{"formula": "CH3CH2I(ads) → C2H5(ads) + I(ads) on Ru(0001) with a preadsorbed C2H5 density of 4.9 nm⁻²", "case": "A = 1.02 nm²", "xc": "RPBE//rev-vdW-DF2", "remark": "the layer has a lower arrangement that the search missed; the program warned about an electronic state; the search may have missed a lower arrangement of the layer; any barrier to entering the layer is left out", "ETS − E(gas-phase reactant) [eV]": 1.13}
{"formula": "OH⁻-induced splitting of Ge(OGeH3)(OH)2-OGeH3 (GeO2 model cluster) at its Ge–O bond under aqueous conditions", "case": "1 M etchant, 3 more waters treated explicitly, associative channel", "xc": "ωB97M-V/SMD//B3LYP-D4", "remark": "this method missed its lab check; the change with temperature is unreliable", "effective activation Gibbs energy at 80 °C (maximum rise above the lowest preceding minimum, reactants included) [kJ/mol]": 41.8, "log10 of the reaction rate per bond in 1/s from the Eyring equation at 80 °C with 1 M etchant": 6.7}
{"formula": "monoclinic ZrO2", "case": "Nb dopant on a Zr site neighboring a C dopant on an O site (Nb_Zr–C_O), minimum-energy configuration at every charge state", "xc": "DD-r2SCAN", "remark": "the supercell may bias an open shell's anisotropy; not checked against measurements", "lowest principal elastic dipole moment at charge -2 and EF = Ev (positive sign: defect expands the lattice) [eV]": 2.6, "second-largest principal value of the elastic dipole tensor Pij at q = -2 with the Fermi level at the valence band edge (positive sign for expansion) [eV]": 4.6, "highest principal component of the elastic dipole tensor, P_max (charge state -2, Fermi level at the valence band maximum, positive for expansion of the host) [eV]": 13.4}
{"formula": "In-Zn-O in the amorphous phase (In:Zn at. ratio 2:1)", "case": "O atom (neighbours In at 2.12 Å (which has 5 O), In at 2.16 Å (6 O), In at 2.18 Å (5 O), In at 2.24 Å (5 O)), melt-quench model no. 2, without defects, 1 eV smearing, energy calibration from the experimental ZnO peak position", "xc": "r2SCAN with a full core hole", "remark": "such values missed their lab check; a learned potential made the glass", "O K-edge onset energy (σ = 0.25 Mb) [eV]": 531.81, "normalized first moment of the O K-edge XAS spectrum over 528–548 eV [eV]": 538.35, "photon energy of the 1st of 3 absorption maxima at the oxygen K edge [eV]": 533.4, "O K-edge XAS peak position (peak 2 of 3) [eV]": 539.1, "O K-edge XANES peak position (peak 3 of 3) [eV]": 541.7}
{"formula": "PbSe", "sg": "Fm-3m, cubic", "case": "cleavage along the (100) plane, interlayer spacing 3.09 Å at the cut, mixed Pb/Se termination on both faces", "xc": "DFT-r2SCAN", "cleavage stress σ at an opening of 1.4 Å (unrelaxed) [GPa]": 2.00, "cleavage stress σ at an opening of 1.9 Å (unrelaxed) [GPa]": 1.02, "cleavage stress σ at an opening of 2.6 Å (unrelaxed) [GPa]": 0.36, "cleavage stress σ at an opening of 3.6 Å (unrelaxed) [GPa]": 0.08}
{"formula": "4H-SiC", "sg": "P63mc", "case": "P on C's site next to Sc on Si's site, on the quasi-cubic site of C and the quasi-cubic site of Si, net spin 1 μB at charge +1 and 0 μB at charge 0", "xc": "DD-r2SCAN", "remark": "such values missed their lab check", "vertical emission energy for radiative electron capture at charge state +1 [eV]": 2.60, "vertical photoionisation energy for electron release from charge state 0 [eV]": 3.39, "vertical transition energy for radiative hole capture, initial charge state 0 [eV]": 0.11, "E_abs for hole photoemission to the valence band from q = +1 (vertical) [eV]": 0.90}
{"formula": "gas-phase ion-pair formation e⁻ + SbH2(NHtBu) → SbH2⁻ + NHtBu⁺ (rearranged) + e⁻", "xc": "r2SCAN-D4//ωB97X-D3(BJ)", "remark": "not checked against measurements", "minimum energy thermochemically required for the reaction at 0 K [eV]": 5.87}
{"formula": "reaction Rh(Me-amd)(CO)2* → Rh(Me-amd)(CO)* + CO* on Rh(111) precovered with 7.6 CO per nm²", "case": "1.57 nm² cell, Me-amd: N,N'-dimethylacetamidinate", "xc": "optB88-vdW//rev-vdW-DF2", "remark": "the same calculation in rev-vdW-DF2 missed its lab check on clean surfaces' barriers; any barrier to entering the layer is left out; the top lies below the separated reactants or products", "ETS − E(gas-phase reactant) [eV]": -2.63}